- Ag1 Os1 Th2 in #11: DFT (r2SCAN) imaginary dielectric function ε_2 (interband only) at 0.5 eV 79, imaginary dielectric function ε_2 (interband only) at 0.75 eV 47, imaginary dielectric function ε_2 (interband only) at 1 eV 35, imaginary dielectric function ε_2 (interband only) at 1.25 eV 28, imaginary dielectric function ε_2 (interband only) at 1.5 eV 24, imaginary dielectric function ε_2 (interband only) at 2 eV 20
- Sr3Pd2As4 in C2/m: DFT (r2SCAN) average Bader volume per Sr atom 19.1 Å3, average Bader volume per Pd atom 24.9 Å3, average Bader volume per As atom 27.1 Å3
- La1 Rh4 Se8 in #166: DFT (r2SCAN) number of 5d electrons per lanthanum atom in filled states 1.9, number of 4f electrons per lanthanum atom in filled states 0.3, barycentre of the filled part of the La 4f band referenced to the Fermi energy -1.52 eV, number of 4d electrons per rhodium atom in filled states 7.9, barycentre of the filled part of the Rh 4d band referenced to the Fermi energy -2.45 eV, number of 4p electrons per selenium atom in filled states 4.3
- Ga3 Sr1 Zn1 in #119: DFT (r2SCAN) avg. Bader charge (Sr) 1.36 e, avg. Bader charge (Zn) -0.13 e, avg. Bader charge (Ga) -0.41 e
- Ca2 Cd1 Pt2 in #71: DFT (r2SCAN) real permittivity ε′ at 633 nm 0.72, dielectric loss factor ε″ at 633 nm wavelength 12
- Sr2Pt4Bi3Sb in P-4m2, 121Sb Mössbauer spectrum: r2SCAN+rVV10 Sb isomer shift relative to InSb -0.10 mm/s, nuclear quadrupole coupling constant of antimony 4.16 mm/s, electric field gradient V_zz at Sb -9.49 ×10²¹ V/m², EFG asymmetry parameter η at the Sb site 0.00
- C12H14CoLiN10O2 in #15: r2SCAN+rVV10 avg. Bader charge (Li) 0.90 e, avg. Bader charge (Co) 1.01 e, avg. Bader charge (C) 0.77 e, avg. Bader charge (O) -1.30 e, avg. Bader charge (N) -1.43 e, avg. Bader charge (H) 0.41 e
- As1 N1 Ti3 in #63: DFT (r2SCAN) unscreened plasma energy of the conduction electrons 2.79 eV, lowest of the three principal unscreened plasma energies 2.19 eV, position of the lowest plasmon resonance 20.12 eV, localized surface plasmon resonance quality factor −ε_1/ε_2 at 633 nm 0.10, solar absorptance at zero transmittance 43 %, visible light transmission (VLT) through a 10 nm film 26 %
- Mg5Pt10Si16 in F-43m: DFT (r2SCAN) (remark: metallic, and in good metals electrons carry most of the heat) Pugh's ductility index (B/G) 2.04, P-wave velocity V_P 5.29 km/s, S-wave velocity V_S 2.88 km/s, Debye sound velocity v_D 3.21 km/s, Θ_D 378 K, κ_ph,min 0.96 W/(m K)
- Cu6 Ge2 Y1 in #123: DFT (r2SCAN) density of electronic states at ε_F 0.34 per eV per atom
- Na2CeSc2Se6 in C2/m: r2SCAN+rVV10 energy offset between the first and second valence bands 0.00 eV
- Sr4Bi2O in I4/mmm: r2SCAN+rVV10 DOS effective mass m_d* of the conduction band 0.30 m₀, effective density of states at the conduction band edge at 300 K 4.1e+18 per cm³, energy offset of the second conduction band from the first 0.31 eV, hole effective mass m_h* 0.41 m₀, m_h* (DOS) 0.82 m₀, N_V (300 K) 1.9e+19 per cm³
- VRh2Ir in Cmcm: DFT (r2SCAN) NN V–Ir separation 2.64 Å, shortest Rh–Rh bond length 2.65 Å
- Ba9 N2 Sn3 in #164: DFT (r2SCAN) density of states at the Fermi energy including spin-orbit interaction 0.19 per eV per atom
- Ca3 Cu1 Sr1 in #11: DFT (r2SCAN) number of 3d electrons per copper atom in filled states 9.9, barycentre of the filled part of the Cu 3d band referenced to the Fermi energy -3.09 eV
- La1 O6 Sb1 Ti1 in #149: DFT (r2SCAN) number of 5d electrons per lanthanum atom in filled states 1.0, centre of gravity of the occupied La 5d states with respect to the top of the valence band -2.28 eV, number of 4f electrons per lanthanum atom in filled states 0.2, centre of gravity of the occupied La 4f states with respect to the top of the valence band -1.20 eV, number of 3d electrons per titanium atom in filled states 1.9, centre of gravity of the occupied Ti 3d states with respect to the top of the valence band -2.56 eV
- Mo1 Ru1 Ti2 in #123: DFT (r2SCAN) Drude plasma frequency 6.59 eV, root mean square (RMS) electron velocity on the Fermi surface 5.90 ×10⁵ m/s, resistivity–mean free path product (ρλ) 7.06 ×10⁻¹⁶ Ω m², lowest free-carrier plasma energy 6.20 eV, ω_p,max 6.77 eV, resistivity–mean free path product along the best axis 6.46 ×10⁻¹⁶ Ω m²
- Cu1 Ni5 S8 in #216: DFT (r2SCAN) average Bader volume per Cu atom 12.9 Å3, average Bader volume per Ni atom 9.9 Å3, average Bader volume per S atom 18.9 Å3
- Pd4 Sc1 Ti1 in #63: DFT (r2SCAN) calculated E_gap 0.00 eV
- Al1 Cu6 Sr2 Zn1 in #12: DFT (r2SCAN) Zn NQCC (absolute value) 21.2 MHz, highest ν_NQR(Zn) 6.35 MHz, electric field gradient V_zz at Al -2.32 ×10²¹ V/m², EFG asymmetry parameter η at the Al site 0.42, Al NQCC (absolute value) 8.22 MHz, highest ν_NQR(Al) 2.39 MHz
- Ag2 Cl6 Cs1 Mn1 in #2: r2SCAN+U+rVV10 maximum sphere-projected spin moment 4.47 μB
- Ag1 Nd1 Sn1 in #186: DFT (r2SCAN) cell volume per atom 25.4 Å³/atom
- Cd3 F12 Pu1 Tl2 in #166: r2SCAN+U hull distance 119 meV atom⁻¹, volumetric mass density 5.41 g/cm3
- Ca1 Rh3 in #12: DFT (r2SCAN) bandwidth of hyperbolic dispersion 0.00 eV, average interband contribution to Im(ε) in the 800–2500 nm range 64
- Ge1 Pt1 Ta1 in #62: DFT (r2SCAN) Drude plasma frequency 2.91 eV, root mean square (RMS) electron velocity on the Fermi surface 3.32 ×10⁵ m/s, resistivity–mean free path product (ρλ) 20.5 ×10⁻¹⁶ Ω m², lowest free-carrier plasma energy 2.50 eV, ω_p,max 3.23 eV, resistivity–mean free path product along the best axis 16.8 ×10⁻¹⁶ Ω m²
- Bi2 La1 Sb1 in #123: r2SCAN+rVV10 imaginary dielectric function ε_2 (interband only) at 0.5 eV 31, imaginary dielectric function ε_2 (interband only) at 0.75 eV 40, imaginary dielectric function ε_2 (interband only) at 1 eV 39, imaginary dielectric function ε_2 (interband only) at 1.25 eV 38, imaginary dielectric function ε_2 (interband only) at 1.5 eV 35, imaginary dielectric function ε_2 (interband only) at 2 eV 24
- ytterbium selenite fluoride (Yb(SeO3)F) in #14: DFT (r2SCAN) shear elastic modulus 48.1 GPa, Young's modulus (Y) 118 GPa, negative ratio of transverse to axial strain 0.22, volumetric mass density 6.74 g/cm3, bulk modulus of elasticity 66.6 GPa, universal anisotropy index A^U 0.64
- Ba2 Mg1 Pt2 in #71: DFT (r2SCAN) density of states at the Fermi energy including spin-orbit interaction 0.57 per eV per atom
- Se12 Te17 in #1: r2SCAN+rVV10 number of 5s electrons per tellurium atom in filled states 1.9, centre of gravity of the occupied Te 5s states with respect to the top of the valence band -11.18 eV, number of 5p electrons per tellurium atom in filled states 3.9, centre of gravity of the occupied Te 5p states with respect to the top of the valence band -2.98 eV, number of 4p electrons per selenium atom in filled states 4.3, centre of gravity of the occupied Se 4p states with respect to the top of the valence band -3.02 eV
- La1 Nb1 Si3 in #194: DFT (r2SCAN) electric field gradient V_zz at La 0.97 ×10²¹ V/m², EFG asymmetry parameter η at the La site 0.00, La NQCC (absolute value) 4.81 MHz, highest ν_NQR(La) 1.03 MHz, electric field gradient V_zz at Nb -5.51 ×10²¹ V/m², EFG asymmetry parameter η at the Nb site 0.00
- Fe19 P12 Th5 in #12: DFT (r2SCAN) avg. Bader charge (Th) 1.77 e, avg. Bader charge (Fe) 0.31 e, avg. Bader charge (P) -1.23 e
- C3 O2 Ti6 in #12: DFT (r2SCAN) elastic stiffness C44 130 GPa, elastic stiffness C55 146 GPa, elastic stiffness C66 138 GPa, elastic stiffness C15 -2.8 GPa, elastic stiffness C25 2.0 GPa, elastic stiffness C35 -0.9 GPa